perovskite KTaO<sub>3</sub> | DFT-PBEsol (remark: doubtful: two programs disagree under PBEsol) | R at 589 nm: 19.48 % | imaginary part of the refractive index at 193 nm: 1.471